The point defect Hf_{Fe} in a sheet of iron(III) chloride (1 of 8 replaced) was studied in PBE (remark: doubtful: the moment doesn't fit the electron count, so bands are partly filled on this k-mesh), where its net spin magnetization integrated over the cell equals 5.038 μB and its maximum local spin moment equals 3.778 μB.

Within PBE, C substituting for N (site 4 of 6) in In3GaAl2N6 (P3m1) (1 in 18) (remark: doubtful) is found to have a net spin magnetization integrated over the cell of 0.107 μB and a maximum local spin moment of 0.052 μB.

The neutral point defect V_{Si} (site 2 of 3) in open-framework silicon (Si24) (Cmcm, orthorhombic) (60 atoms/cell) was studied in r²SCAN (remark: doubtful), where its net spin magnetization integrated over the cell equals 0.220 μB and its maximum local spin moment equals 0.038 μB.

A neutral C vacancy (site 1 of 2) in 4H-SiC (P63mc) (72-atom cell) was studied in r²SCAN, where its net spin magnetization integrated over the cell equals 2 μB and its maximum local spin moment equals 0.110 μB.

The neutral point defect V_{Ti} in TiSi₂O₆ (C222, orthorhombic) (36 atoms/cell) was studied in PBE, where its net spin magnetization integrated over the cell equals 4 μB and its maximum local spin moment equals 0.514 μB.

The point defect I_{Se} (site 1 of 3) in PbPSe₃ (P2₁/c, monoclinic) (1 of 24 replaced) was studied in revTPSS, where its net spin magnetization integrated over the cell equals 1 μB and its maximum local spin moment equals 0.200 μB.

Within PBEsol, Sn substituting for In (4-fold site) in InAlO3 (Cm) (25% Sn) (remark: doubtful) is found to have a net spin magnetization integrated over the cell of 0.344 μB and a maximum local spin moment of 0.069 μB.

The point defect Ba_{K} (10-fold site) in K₃ZnH₅ (I4/mcm, tetragonal) (1 of 12 replaced) was studied in PBEsol (remark: doubtful), where its net spin magnetization integrated over the cell equals 0.333 μB and its maximum local spin moment equals 0.022 μB.

The point defect Se_{Br} in RbSn₂AsBr₂ (P6̄m2, hexagonal) (1 of 8 replaced) was studied in r²SCAN (remark: doubtful: the moment doesn't fit the electron count, so bands are partly filled on this k-mesh), where its net spin magnetization integrated over the cell equals 0.621 μB and its maximum local spin moment equals 0.063 μB.

Within r2SCAN+D3(BJ), the point defect Si_{Al} (site 3 of 3) in ordered Ga₀.₅Al₀.₅N (P3m1, trigonal) (Si doping level: 16.7%) (remark: doubtful) is found to have a net spin magnetization integrated over the cell of 0.419 μB and a maximum local spin moment of 0.127 μB.

Within PBEsol, the point defect Ti_{Bi} (site 2 of 2) in ZnBi₂SnO₆ (R3, rhombohedral) (1 of 8 replaced) is found to have a net spin magnetization integrated over the cell of 0.999 μB and a maximum local spin moment of 0.708 μB.

The neutral point defect Nᵢ in ordered Sc₀.₈In₀.₂N (R3̄m, rhombohedral) (30 atoms/cell) was studied in vdW-DF-C09 (remark: doubtful: the moment doesn't fit the electron count, so bands are partly filled on this k-mesh), where its net spin magnetization integrated over the cell equals 0.756 μB and its maximum local spin moment equals 0.188 μB.

P substituting for O (3-fold site) in MgTiO3 (C2/m) (1 in 18) was studied in RPBE, where its net spin magnetization integrated over the cell equals 1 μB and its maximum local spin moment equals 0.243 μB.

Within PBE, the neutral point defect V_{W} (next to 3 S and 3 Se) in ordered WS₀.₅Se₁.₅ (P3m1, trigonal) (24 atoms/cell) (remark: doubtful) is found to have a net spin magnetization integrated over the cell of 0.376 μB and a maximum local spin moment of 0.085 μB.

The neutral point defect Hᵢ in spinel magnesium indium oxide (Fd3̄m, cubic) (28 atoms/cell) was studied in PBE+D3(BJ) (remark: doubtful), where its net spin magnetization integrated over the cell equals 0.020 μB and its maximum local spin moment equals 0.003 μB.

Cr substituting for Cd in CdO (Fm-3m) (25% Cr) was studied in AM05 (remark: doubtful: the moment doesn't fit the electron count, so bands are partly filled on this k-mesh), where its net spin magnetization integrated over the cell equals 3.888 μB and its maximum local spin moment equals 3.736 μB.

Within PBE, the point defect F_{O} (site 4 of 5) in titanium orthosilicate (C2, monoclinic) (F doping level: 12.5%) is found to have a net spin magnetization integrated over the cell of 1 μB and a maximum local spin moment of 0.335 μB.

The neutral point defect V_{Ge} (site 2 of 2) in ordered Ge₀.₇₅Si₀.₂₅O₂ (P2/m, monoclinic) (48 atoms/cell) was studied in PBE (remark: doubtful: the moment doesn't fit the electron count, so bands are partly filled on this k-mesh), where its net spin magnetization integrated over the cell equals 3.283 μB and its maximum local spin moment equals 0.375 μB.

The neutral point defect V_{Ge} (site 1 of 2) in HfZrGe₂O₈ (I4̄, tetragonal) (24 atoms/cell) was studied in LDA, where its net spin magnetization integrated over the cell equals 4 μB and its maximum local spin moment equals 0.564 μB.

Within r2SCAN+rVV10, a neutral Cr vacancy in O3-type NaCrS2 (R-3m) (28-atom cell) is found to have a net spin magnetization integrated over the cell of 15 μB and a maximum local spin moment of 2.632 μB.

Sb substituting for Zr in BaSrHfZrO6 (I-4) (1 in 4) was studied in rSCAN (remark: doubtful: the moment doesn't fit the electron count, so bands are partly filled on this k-mesh), where its net spin magnetization integrated over the cell equals 0.778 μB and its maximum local spin moment equals 0.226 μB.

Within PBEsol, the point defect Si_{N} (site 3 of 4) in ordered In₀.₇₅Al₀.₂₅N (Cm, monoclinic) (1 of 16 replaced) (remark: doubtful) is found to have a net spin magnetization integrated over the cell of 0.092 μB and a maximum local spin moment of 0.017 μB.

Within PW91, a neutral Co vacancy in B2 CoFe (Pm-3m) (32-atom cell) is found to have a net spin magnetization integrated over the cell of 69.44 μB and a maximum local spin moment of 2.733 μB.

Within PW91, the point defect Ir_{Pt} (6-fold site) in KPt₂Se₃ (R3̄m, rhombohedral) (1 of 8 replaced) (remark: doubtful) is found to have a net spin magnetization integrated over the cell of 0.398 μB and a maximum local spin moment of 0.120 μB.